{"compound": "added Ru atom in a-ZrSiO4", "system": "total cell charge +4, mean over cells of the lowest-energy site", "method": "DFT-r2SCAN", "remark": "this method missed its lab check; a learned potential made the glass", "nearest-neighbor distance of Ru [Å]": 1.85}
{"compound": "a-HfO2 with each replaced O exchanged for 2 Cl, 0.8 per nm², starting from the bare surface", "system": "recoil ejection of HfCl from the surface, E_kick = 20.46 eV away from the surface along its normal, on HfCl as a whole incl. bridging ligands, single run, 5 Hf-O and 1 Cl-Hf anchoring bonds, Hf 1.50 Å below the topmost atom, 1.19 nm² cell, 0 K, fragment tracked as kicked atoms with attached ligands, dissociated ones removed", "method": "r²SCAN molecular dynamics", "remark": "a learned potential made the glass", "restoring force on the departing fragment at 13.7 fs [eV/Å]": 5.49, "restoring force on the departing fragment at 25.08 fs [eV/Å]": 5.01, "restoring force on the departing fragment at 39.47 fs [eV/Å]": 4.50, "restoring force on the departing fragment at 53.89 fs [eV/Å]": 3.06, "restoring force on the departing fragment at 69.73 fs [eV/Å]": 4.77, "restoring force on the departing fragment at 89.2 fs [eV/Å]": 6.54}
{"compound": "4H-SiC", "space_group": "P63mc", "system": "Re(Si), 4H polytype, hexagonal silicon site, q = +1, 2 unpaired spins, without phonon-carrier scattering, orientation-averaged", "method": "r²SCAN + T-matrix and Boltzmann transport", "remark": "this method missed its lab check on dopants that give free carriers; the defect's scattering is probably a little low; leaves out scattering by the defect's spin or reorientation", "concentration of defects at which the phonon thermal conductivity at 300 K falls by 10% [per cm³]": 9.1e+17, "concentration of defects at which the phonon thermal conductivity at 300 K falls by 50% [per cm³]": 3.1e+19}
{"compound": "HCOOH adsorbate on Rh(211) with an existing adlayer of 1.7 C5H4Me per nm²", "system": "lateral cell area: 1.78 nm²", "method": "rev-vdW-DF2", "remark": "the layer has a lower arrangement that the search missed", "shortest O–Rh bond length between adsorbate and surface [Å]": 2.15, "longest oxygen-carbon bond length in the adsorbate [Å]": 1.31, "adsorbate C–H bond length [Å]": 1.10, "adsorbate O–H bond length [Å]": 1.03}
{"compound": "third transition state (TS3) in the mechanism by which H3PO4 breaks the Ge–O bond of Ge(OGeH3)2(OH)-OGeH3 (a cluster representing GeO2) in water", "system": "3 further explicit waters, etchant at 1 mol/L, associative path; at this point: Ge-O breaks", "method": "B3LYP-D4/C-PCM", "distance between the central Ge and the leaving O [Å]": 2.516, "modulus of the imaginary frequency ω_i [1/cm]": 71}
{"compound": "O3 adsorbed on CO-precovered Ru(0001) with 9.8 CO per nm²", "system": "lateral cell area: 1.02 nm²", "method": "rev-vdW-DF2", "remark": "an adsorbed state may be short-lived; it may split as it lands", "shortest O–Ru bond length between adsorbate and surface [Å]": 1.96, "oxygen–oxygen bond length in the adsorbate [Å]": 1.42}
{"compound": "TiSi2", "space_group": "Cmcm", "system": "suspended (010)-oriented film, 2.25 nm in thickness,, slab of 16 atomic layers cleaved to leave Si 1.99 Å above the underlying Ti plane on each face", "method": "PBEsol on rescaled r²SCAN geometries", "DOS at E_F [states/(eV atom)]": 0.415}
{"compound": "Ge (Fd-3m) with Mg on 1.56% of the Ge sites (6.8×10²⁰ cm⁻³)", "system": "periodic array of neutral dopants, at the undoped r2SCAN lattice, no spin-orbit coupling, conduction band edge taken at L", "method": "HSE06 on r²SCAN geometries", "remark": "not checked against measurements", "dopant scattering strength for holes 0.38 eV from the band edge at scattering vector 0.55 Å⁻¹, as rms matrix element times cell volume [eV Å³]": 170}
{"compound": "rutile SnO2(110) fluorinated to a coverage of 9.3 F atoms/nm²", "system": "reaction Sn* + F* + H(Me2amd)(g) → Sn(Me2amd)* + HF(g) (Me2amd = N,N'-dimethylacetamidinate) at a top Sn atom (originally bonded to 5 O and 1 F), A = 1.29 nm² per surface cell", "method": "HSE06-D3(BJ)//r²SCAN+rVV10", "remark": "not checked against measurements; sensitive to the slab's thickness", "reaction energy of ligand uptake [eV]": -0.28}
{"compound": "Au", "space_group": "Fm-3m", "system": "suspended (111)-oriented film, 1.19 nm in thickness,, 5-atomic-layer slab, ordered H adsorption on the top side at a coverage of 6.8 × 10¹⁴ atoms/cm², conduction along [1-21] at 300 K", "method": "DFT-r2SCAN", "remark": "not checked against measurements; the adsorbed layer is unstable against desorbing as molecules", "width-normalised ballistic conductance for a chemical potential shift of -0.2 eV [G₀/nm]": 10.7, "width-normalised ballistic conductance for a chemical potential shift of -0.1 eV [G₀/nm]": 10.9, "width-normalised ballistic conductance for a chemical potential shift of +0.1 eV [G₀/nm]": 10.1, "width-normalised ballistic conductance for a chemical potential shift of +0.2 eV [G₀/nm]": 10.4}
{"compound": "amorphous phase of GeS2", "system": "reaction S-S + CH3OH → S-OCH3 + H-S of one molecule with one S-S bond, representative site, S–S bond 2.05 Å, attacked S bound to 1 S and 1 Ge, leaving S bound to 1 S and 1 Ge at 93° to the bond", "method": "r²SCAN+rVV10", "remark": "a learned potential made the glass; the highest of 2 saddles", "ΔE_ZPE at the TS (vs. free gas + empty glass) [eV]": -0.05}
{"compound": "NaCl-type GaN with 12.5% Mg and 4.17% W substitution on the cation sublattice", "system": "cell and ions relaxed to zero stress, single Ga40Mg6W2N48 SQS cell", "method": "r²SCAN+rVV10", "volume per cation [Å3]": 19.04}
{"compound": "gas-phase ScCl3···BBr3 adduct formed prior to ligand exchange to ScBrCl2 and BBr2Cl", "system": "S = 0", "method": "ωB97X-D3(BJ)", "entropy minus the summed entropies of the isolated reactants, all at 1 bar and 298 K [J/(mol K)]": -147.8, "Σq_Hirshfeld (atoms of reactant 1) [e]": -0.31}
{"compound": "wurtzite GaN", "space_group": "P63mc", "system": "Mn(Ga)–Ge(Ga) center, charge +1, spin 2, about C1 symmetry, nucleus: N with 1 Mn at 1.92 Å and 3 Ga at 1.97 Å, 1.92 Å from the atom with the most spin", "method": "DFT-HSE06", "smallest-magnitude principal value of the ¹⁴N hyperfine tensor [MHz]": -1.85, "principal component of A(¹⁴N) with the second-largest magnitude [MHz]": -1.88, "A(¹⁴N) principal value (largest in magnitude) [MHz]": -7.32, "core-polarization correction to the ¹⁴N Fermi-contact hyperfine coupling [MHz]": 1.46}
{"compound": "antipolar orthorhombic (Pbca) ZrO2 with Y on 6.25% of the cation sites and W on 3.12% of the cation sites", "system": "stress-free, one quasi-random Zr29Y2WO64 cell", "method": "r²SCAN+rVV10", "remark": "not checked against measurements", "shortest axis of the pseudocubic unit cell [Å]": 5.044, "intermediate axis length of the pseudocubic unit cell [Å]": 5.095, "longest pseudocubic axis [Å]": 5.266}
{"compound": "amorphous SiO2 with 4.1 OH per nm²", "system": "band of the bend of OH bonded to Si (mixed with the antisymmetric N-C stretch of CH3 bonded to N; rock of CH3 bonded to N; the higher in wavenumber of 2 such; 2 modes per cell) at the reacting site before the step O-H* + O-Hf(C5H5)(NMe2)2* → (O)2Hf(C5H5)(NMe2)* + HNMe2 (earlier: HfCp(NMe2)3 binds at O-H and loses NMe2 as HNMe2), 1.5 nm² cell", "method": "r²SCAN+rVV10", "remark": "such values missed their lab check in r2SCAN+rVV10; one small patch, and a learned potential made the glass", "intensity-weighted centroid of the harmonic frequencies [1/cm]": 1144}
{"compound": "β-Si3N4(0001) surface with 6.0 NH2/nm² and 6.0 NH/nm²", "system": "reaction N-AlEt2* + N2H4 → N-AlEt(NHNH2)* + C2H6 (co-reactant's ligand exchange; following N-H* + AlEt3 → N-AlEt2* + C2H6; the grafted Al is bonded to one N and two NH2 of the surface), lateral cell size 1.50 nm²", "method": "rev-vdW-DF2//r²SCAN+rVV10", "remark": "r2SCAN+rVV10 missed its lab check on barriers; a higher saddle may lie on the way", "activation energy from the adsorbed state [eV]": 1.45, "relative energy of the TS (separated reactants = 0) [eV]": 0.95, "back-reaction barrier from the surface-bound products [eV]": 2.09}
{"compound": "CH on the Si-terminated RhSi(011) surface (MnP type, axes b < a < c) with a precoverage of 12.6 Si per nm²", "system": "lateral cell area: 1.58 nm²", "method": "optB88-vdW//rev-vdW-DF2", "remark": "the same calculation in rev-vdW-DF2 missed its lab check on clean surfaces; the search may have missed a lower arrangement of the layer", "formation energy ΔE_f with respect to gaseous CH4 and H2 [eV]": 0.10, "change in adsorption energy relative to the clean surface (positive = weaker binding) [eV]": -1.93}
{"compound": "otherwise clean GaP(110)", "system": "reaction CH3* → CH2* + H* (decomposition of an adsorbed fragment; the group's H moves to a surface P atom that is three or more bonds from its site, and its C atom bonds to a surface Ga atom that is two bonds from its site) at two bonded surface atoms (Ga-CH3 and P-H), 1.25 nm² cell", "method": "r²SCAN+rVV10", "ZPE correction to the activation barrier [eV]": -0.17, "zero-point correction to the reaction energy [eV]": -0.08}
{"compound": "cubic Sc2O3", "space_group": "Ia-3", "system": "vacancy of Sc, on the Sc site with 6 O neighbours at a mean 2.12 Å, net spin 1 μB at charge 0 and 0 μB at charge -1", "method": "DD-r²SCAN", "remark": "one charge is never the lowest (negative U); such values missed their lab check", "full width at half maximum of the emission band at 0 K for electron capture at charge 0 [eV]": 0.71, "photoluminescence linewidth at 0 K for recombination of a valence-band hole with the defect in charge state -1 [eV]": 0.64}
{"compound": "Si2H6* → SiH3SiH2* + H* elementary reaction on Si-terminated IrSi ((011) facet, axes b < a < c) with an Si precoverage of 7.6 per nm²", "system": "lateral cell area: 1.57 nm²", "method": "optB88-vdW//rev-vdW-DF2", "remark": "the same calculation in rev-vdW-DF2 missed its lab check on clean surfaces' barriers; it binds differently on the clean surface", "transition-state energy relative to that on the clean surface, both referenced to the gas phase [eV]": -0.14}
{"compound": "cubic ZnS", "system": "Re(Zn), Δμ_i = 0 for all elements, relative to the elemental phases", "method": "DFT-HSE06", "remark": "a hybrid suits this metal reservoir poorly; not checked against measurements", "formation energy with the Fermi level at midgap [eV]": 4.13, "ground-state defect charge for E_F − E_V = E_g/2 [e]": 1, "charge-state +3 formation energy (E_F at the VB maximum) [eV]": 1.60, "charge-state +2 formation energy (E_F at the VB maximum) [eV]": 1.74, "charge-state +1 formation energy (E_F at the VB maximum) [eV]": 2.44, "charge-state 0 formation energy (E_F at the VB maximum) [eV]": 4.68}
{"compound": "phosphorus on the silicon site near the Si4O5N2/silicon(001) interface", "system": "distance from interface 1 into the Si: 3.5 Å", "method": "TASK", "remark": "one site in one model; shallow levels aren't counted", "Fermi-level-independent charge state within the band gap of Si [e]": 1}
{"compound": "Cl-covered Ge(001)-2×1", "system": "reaction SiH2Cl2(g) + Cl* → H* + SiHCl3(g) (exchange with a surface group; the two bonds swap partners) at a surface Ge atom, 2.56 nm² cell", "method": "HSE06-D3(BJ)//r²SCAN+rVV10", "remark": "not checked against measurements", "activation energy from the adsorbed state [eV]": 1.31, "saddle-point energy relative to the separated reactants [eV]": 0.99, "reverse barrier height with respect to the products in their adsorbed state [eV]": 1.50, "overall energy barrier including desorption (largest rise from any state to a later one) [eV]": 1.31}